According to DFT-r2SCAN, half-Heusler ZrNiSn (space group F-43m) has a 4d orbital population per Zr atom (occupied states) of 3.1, an occupied Zr 4d band centre relative to the VBM of -1.87 eV, a 3d orbital population per Ni atom (occupied states) of 8.8, an occupied Ni 3d band centre relative to the VBM of -1.92 eV, a 5s orbital population per Sn atom (occupied states) of 1.4 and an occupied Sn 5s band centre relative to the VBM of -7.61 eV.

At the r2SCAN+rVV10 level, Sr4InSnN2 (space group Amm2, orthorhombic) shows a 5p orbital population per Sn atom (occupied states) of 3.1, a band center ε_5p − E_F of occupied Sn states of -1.72 eV, a 2p orbital population per N atom (occupied states) of 4.8 and a band center ε_2p − E_F of occupied N states of -0.94 eV.

At the DFT-r2SCAN level, MgMnGa (space group P2_1/m, monoclinic) shows a 3d orbital population per Mn atom (occupied states) of 5.6, a band center ε_3d − E_F of occupied Mn states of -3.31 eV, a 4s orbital population per Ga atom (occupied states) of 1.5, a band center ε_4s − E_F of occupied Ga states of -6.67 eV, a 4p orbital population per Ga atom (occupied states) of 3.2 and a band center ε_4p − E_F of occupied Ga states of -2.83 eV.

According to DFT-r2SCAN, Mn2Co (space group C2/m, monoclinic) has a 3d orbital population per Mn atom (occupied states) of 5.7, a band center ε_3d − E_F of occupied Mn states of -3.03 eV, a 3d orbital population per Co atom (occupied states) of 7.8 and a band center ε_3d − E_F of occupied Co states of -2.26 eV.

At the DFT-r2SCAN level, ordered RhIn0.2Al0.8 (space group P4/mmm, tetragonal) shows a 4d orbital population per Rh atom (occupied states) of 8.5, a band center ε_4d − E_F of occupied Rh states of -3.14 eV, a 5s orbital population per In atom (occupied states) of 0.9, a band center ε_5s − E_F of occupied In states of -7.08 eV, a 5p orbital population per In atom (occupied states) of 2.1 and a band center ε_5p − E_F of occupied In states of -4.24 eV.

At the DFT-r2SCAN level, Ca2ZnAl2 (space group C2/m, monoclinic) shows a 3d orbital population per Zn atom (occupied states) of 10, a band center ε_3d − E_F of occupied Zn states of -7.32 eV, a 3p orbital population per Al atom (occupied states) of 3.1 and a band center ε_3p − E_F of occupied Al states of -1.76 eV.

According to DFT-r2SCAN, V4Cr2Ge3C3 (space group C2/c, monoclinic) has a 4p orbital population per Ge atom (occupied states) of 2.8, a band center ε_4p − E_F of occupied Ge states of -3.94 eV, a 2p orbital population per C atom (occupied states) of 3.3 and a band center ε_2p − E_F of occupied C states of -4.71 eV.

According to DFT-r2SCAN, Hf4CoGa (space group P4/mcc) has a 4p orbital population per Ga atom (occupied states) of 2.5 and a band center ε_4p − E_F of occupied Ga states of -2.49 eV.

According to DFT-r2SCAN, Ca3Ni3Zn8 (space group Immm) has a 3d orbital population per Ni atom (occupied states) of 9.1, a band center ε_3d − E_F of occupied Ni states of -1.57 eV, a 3d orbital population per Zn atom (occupied states) of 10 and a band center ε_3d − E_F of occupied Zn states of -7.42 eV.

At the r2SCAN+rVV10 level, Cs3Cd(NO3)I4 (space group Pnma, orthorhombic) shows a 5p orbital population per Cs atom (occupied states) of 6.0, an occupied Cs 5p band centre relative to the VBM of -6.82 eV, a 4d orbital population per Cd atom (occupied states) of 10, an occupied Cd 4d band centre relative to the VBM of -7.51 eV, a 2p orbital population per N atom (occupied states) of 1.8 and an occupied N 2p band centre relative to the VBM of -8.11 eV.

At the r2SCAN+rVV10 level, YScSe3 (space group C2) shows a 4d orbital population per Y atom (occupied states) of 1.8, a 3d orbital population per Sc atom (occupied states) of 1.6, a 4p orbital population per Se atom (occupied states) of 4.7 and an occupied Se 4p band centre relative to the VBM of -2.22 eV.

At the DFT-r2SCAN level, Zr4GeC2Bi (space group P-6m2, hexagonal) shows a 4d orbital population per Zr atom (occupied states) of 3.0, a 4s orbital population per Ge atom (occupied states) of 1.5, a band center ε_4s − E_F of occupied Ge states of -8.55 eV, a 4p orbital population per Ge atom (occupied states) of 2.8, a band center ε_4p − E_F of occupied Ge states of -2.55 eV and a 2p orbital population per C atom (occupied states) of 3.3.

At the DFT-r2SCAN level, ordered CaIr2Sn0.5Ge1.5 (space group P-4m2, tetragonal) shows a 4s orbital population per Ge atom (occupied states) of 1.5, a band center ε_4s − E_F of occupied Ge states of -9.55 eV, a 4p orbital population per Ge atom (occupied states) of 2.9 and a band center ε_4p − E_F of occupied Ge states of -4.16 eV.

According to r2SCAN+U, SrInMoF6 (space group P-31c, trigonal) has a 5s orbital population per In atom (occupied states) of 1.9, an occupied In 5s band centre relative to the VBM of -1.50 eV, a 5p orbital population per In atom (occupied states) of 0.4, an occupied In 5p band centre relative to the VBM of -4.91 eV, a 4d orbital population per Mo atom (occupied states) of 3.9 and an occupied Mo 4d band centre relative to the VBM of -2.83 eV.

At the DFT-r2SCAN level, Fe4ZnGa11 (space group P2/m, monoclinic) shows a 4p orbital population per Ga atom (occupied states) of 2.1 and an occupied Ga 4p band centre relative to the VBM of -3.91 eV.

At the DFT-r2SCAN level, CeVOTe2 (space group C2/m, monoclinic) shows a 5d orbital population per Ce atom (occupied states) of 1.6, a band center ε_5d − E_F of occupied Ce states of -4.19 eV, a 4f orbital population per Ce atom (occupied states) of 1.2, a band center ε_4f − E_F of occupied Ce states of -0.65 eV, a 3d orbital population per V atom (occupied states) of 3.7 and a band center ε_3d − E_F of occupied V states of -1.32 eV.

At the r2SCAN+rVV10 level, C12H11Cl2MnN5O (space group Cc, monoclinic) shows a 2p orbital population per N atom (occupied states) of 3.3, an occupied N 2p band centre relative to the VBM of -5.33 eV, a 1s orbital population per H atom (occupied states) of 0.6, an occupied H 1s band centre relative to the VBM of -6.55 eV, a 3p orbital population per Cl atom (occupied states) of 5.7 and an occupied Cl 3p band centre relative to the VBM of -2.43 eV.

At the DFT-r2SCAN level, ordered Hf0.5Zr0.5CuSi2 (space group P4mm, tetragonal) shows a 5d orbital population per Hf atom (occupied states) of 3.4, a band center ε_5d − E_F of occupied Hf states of -2.58 eV, a 4d orbital population per Zr atom (occupied states) of 3.4, a band center ε_4d − E_F of occupied Zr states of -2.26 eV, a 3d orbital population per Cu atom (occupied states) of 9.7 and a band center ε_3d − E_F of occupied Cu states of -3.66 eV.

According to DFT-r2SCAN, ordered ZrAs0.5P0.5 (space group P6_3/mmc, hexagonal) has a 4d orbital population per Zr atom (occupied states) of 3.1, a band center ε_4d − E_F of occupied Zr states of -3.07 eV, a 4s orbital population per As atom (occupied states) of 1.5, a band center ε_4s − E_F of occupied As states of -11.26 eV, a 4p orbital population per As atom (occupied states) of 3.8 and a band center ε_4p − E_F of occupied As states of -3.26 eV.

According to r2SCAN+rVV10, AgCu2SnTe4 (space group I-42m, tetragonal) has a 4d orbital population per Ag atom (occupied states) of 9.8, a band center ε_4d − E_F of occupied Ag states of -4.19 eV, a 3d orbital population per Cu atom (occupied states) of 9.8, a band center ε_3d − E_F of occupied Cu states of -2.42 eV, a 5s orbital population per Sn atom (occupied states) of 1.4 and a band center ε_5s − E_F of occupied Sn states of -7.93 eV.

According to DFT-r2SCAN, LaTi2Sn (space group Cmcm, orthorhombic) has a 5d orbital population per La atom (occupied states) of 2.2, a band center ε_5d − E_F of occupied La states of -1.42 eV, a 4f orbital population per La atom (occupied states) of 0.1, a band center ε_4f − E_F of occupied La states of -1.06 eV, a 3d orbital population per Ti atom (occupied states) of 2.8 and a band center ε_3d − E_F of occupied Ti states of -1.13 eV.

According to DFT-r2SCAN, U2Al3C4 (space group P6_3/mmc, hexagonal) has a 6d orbital population per U atom (occupied states) of 2.6, a 5f orbital population per U atom (occupied states) of 2.7, a band center ε_5f − E_F of occupied U states of -0.82 eV, a 3p orbital population per Al atom (occupied states) of 1.5, a 2p orbital population per C atom (occupied states) of 3.4 and a band center ε_2p − E_F of occupied C states of -3.22 eV.

According to r2SCAN+rVV10, uranyl tellurite (UTeO5) (space group Pbcm, orthorhombic) has a 5p orbital population per Te atom (occupied states) of 1.8, an occupied Te 5p band centre relative to the VBM of -4.03 eV, a 2p orbital population per O atom (occupied states) of 4.6 and an occupied O 2p band centre relative to the VBM of -2.53 eV.

According to DFT-r2SCAN, paraelectric lithium niobate (space group R-3c, rhombohedral) has a 4d orbital population per Nb atom (occupied states) of 2.5, an occupied Nb 4d band centre relative to the VBM of -3.44 eV, a 2p orbital population per O atom (occupied states) of 4.9 and an occupied O 2p band centre relative to the VBM of -1.92 eV.

At the DFT-r2SCAN level, Ba3Pt4In2Ga2 (space group P-3m1, trigonal) shows a 5p orbital population per Ba atom (occupied states) of 5.9, a band center ε_5p − E_F of occupied Ba states of -13.59 eV, a 5d orbital population per Pt atom (occupied states) of 9.2, a band center ε_5d − E_F of occupied Pt states of -3.04 eV, a 5s orbital population per In atom (occupied states) of 1.4 and a band center ε_5s − E_F of occupied In states of -5.41 eV.

According to r2SCAN+rVV10, C4H10DyN3O12 (space group P-1) has a 5d orbital population per Dy atom (occupied states) of 1.2, an occupied Dy 5d band centre relative to the VBM of -4.40 eV, a 2p orbital population per C atom (occupied states) of 2.3, an occupied C 2p band centre relative to the VBM of -5.51 eV, a 2p orbital population per O atom (occupied states) of 4.6 and an occupied O 2p band centre relative to the VBM of -3.38 eV.

At the DFT-r2SCAN level, La2Pd2GeAs (space group P-6m2, hexagonal) shows a 4p orbital population per As atom (occupied states) of 3.8 and a band center ε_4p − E_F of occupied As states of -2.86 eV.

At the DFT-r2SCAN level, AgPdO2 (space group Pmmm) shows a 4d orbital population per Ag atom (occupied states) of 9.5, a band center ε_4d − E_F of occupied Ag states of -3.85 eV, a 4d orbital population per Pd atom (occupied states) of 8.4, a band center ε_4d − E_F of occupied Pd states of -2.69 eV, a 2p orbital population per O atom (occupied states) of 4.9 and a band center ε_2p − E_F of occupied O states of -4.58 eV.

According to DFT-r2SCAN, RhTeS2 (space group R-3m, rhombohedral) has a 4d orbital population per Rh atom (occupied states) of 7.8, a band center ε_4d − E_F of occupied Rh states of -3.24 eV, a 5s orbital population per Te atom (occupied states) of 2.0, a band center ε_5s − E_F of occupied Te states of -11.08 eV, a 5p orbital population per Te atom (occupied states) of 3.8 and a band center ε_5p − E_F of occupied Te states of -2.97 eV.

According to r2SCAN+rVV10, C30H26Co3O16 (space group P-1) has a 2p orbital population per O atom (occupied states) of 4.8 and an occupied O 2p band centre relative to the VBM of -5.20 eV.

According to DFT-r2SCAN, LuAu2In (space group Fm-3m, cubic) has a 5d orbital population per Lu atom (occupied states) of 2.3, a band center ε_5d − E_F of occupied Lu states of -3.24 eV, a 4f orbital population per Lu atom (occupied states) of 14, a band center ε_4f − E_F of occupied Lu states of -5.36 eV, a 5d orbital population per Au atom (occupied states) of 9.6 and a band center ε_5d − E_F of occupied Au states of -5.03 eV.

According to DFT-r2SCAN, LaFe6Sn6 (space group P6/mmm) has a 5d orbital population per La atom (occupied states) of 2.8, a band center ε_5d − E_F of occupied La states of -2.98 eV, a 4f orbital population per La atom (occupied states) of 0.2, a band center ε_4f − E_F of occupied La states of -2.09 eV, a 3d orbital population per Fe atom (occupied states) of 6.7 and a band center ε_3d − E_F of occupied Fe states of -2.89 eV.